Calculated properties

Co₂Ge (space group Pnma), T = 300 K
functional: DFT-r2SCAN
phonon frequency below which 50% of the heat is carried: 83 cm^-1
phonon frequency below which 90% of the heat is carried: 212 cm^-1

InPS4 (space group I-4), at 600 K
functional: DFT-r2SCAN
phonon frequency below which 50% of the heat is carried: 39 cm^-1
phonon frequency below which 90% of the heat is carried: 63 cm^-1

TiFeRuSn (space group F4̄3m), T = 600 K
functional: DFT-r2SCAN
phonon frequency below which 50% of the heat is carried: 94 cm^-1
phonon frequency below which 90% of the heat is carried: 224 cm^-1

BiPdSbO₆ (space group P3̄1c), T = 600 K
functional: DFT-r2SCAN
phonon frequency below which 50% of the heat is carried: 65 cm^-1
phonon frequency below which 90% of the heat is carried: 247 cm^-1

CuMg(SO₄)₂ (space group P2₁/c), T = 600 K
functional: DFT-r2SCAN
phonon frequency below which 50% of the heat is carried: 62 cm^-1
phonon frequency below which 90% of the heat is carried: 237 cm^-1

FeGaIrO₆ (space group P3̄1c), T = 300 K
functional: r2SCAN+U
phonon frequency below which 50% of the heat is carried: 65 cm^-1
phonon frequency below which 90% of the heat is carried: 180 cm^-1

Ag₂BeSnSe₄ (space group I4̄2m), T = 300 K
functional: r2SCAN+rVV10
phonon frequency below which 50% of the heat is carried: 37 cm^-1
phonon frequency below which 90% of the heat is carried: 81 cm^-1

kyawthuite (BiSbO4) (space group C2/c), at 300 K
functional: DFT-r2SCAN
phonon frequency below which 50% of the heat is carried: 54 cm^-1
phonon frequency below which 90% of the heat is carried: 212 cm^-1